Computed values

Crystal  Symmetry  Theory  Result
BaBi<sub>2</sub>Mo<sub>4</sub>O<sub>16</sub> (barium bismuth molybdenum oxide)  #15  r²SCAN  Ba 5p orbital occupancy per atom 5.9; VBM-referenced center of mass of the occupied Ba 5p partial DOS -10.10 eV; Bi 6s orbital occupancy per atom 1.8; VBM-referenced center of mass of the occupied Bi 6s partial DOS -7.85 eV; Bi 6p orbital occupancy per atom 1.1; VBM-referenced center of mass of the occupied Bi 6p partial DOS -4.06 eV
RhPdSn<sub>4</sub> intermetallic  #123  r²SCAN  CIE 1976 lightness 80; a* (CIELAB colour) -1; CIELAB b* (+ yellow, − blue) 1; CIE 1976 a,b chroma 2
ScCrNbO<sub>6</sub> (scandium chromium niobium oxide)  #163  r2SCAN+U  spontaneous magnetization 0.23 T
hafnium sulfate  #62  r2SCAN + spin-orbit coupling  valence-band spin splitting 0.00 meV; VB spin-splitting coefficient α 0.00 eV Å; magnitude of the conduction-band spin splitting 0.00 meV; spin-splitting coefficient α<sub>CB</sub> 0.00 eV Å
NiHfBr6  P-31c  r2SCAN+U+rVV10  shortest Ni–Br distance 2.57 Å; shortest Hf–Br distance 2.61 Å
Ca2ScPd3  P4/mmm  r²SCAN  Sc 3d orbital occupancy per atom 1.7; barycentre of the filled part of the Sc 3d band referenced to the Fermi energy -2.47 eV; Pd 4d orbital occupancy per atom 9.5; barycentre of the filled part of the Pd 4d band referenced to the Fermi energy -3.12 eV
TiNb<sub>2</sub>Au intermetallic  #99  r²SCAN  interband ε<sub>2</sub> at 0.5 eV 108; interband ε<sub>2</sub> at 0.75 eV 68; interband ε<sub>2</sub> at 1 eV 49; interband ε<sub>2</sub> at 1.25 eV 36; interband ε<sub>2</sub> at 1.5 eV 36; interband ε<sub>2</sub> at 2 eV 23
CoPd<sub>3</sub>O<sub>6</sub> (cobalt palladium oxide)  #65  r2SCAN+U  Néel transition temperature 25 K; mean-field transition temperature T<sub>MF</sub> 39 K; Weiss temperature -33 K; magnon bandwidth W 7.5 meV; maximum spin wave speed c<sub>max</sub> 3.0 km/s; slowest magnon speed 2.2 km/s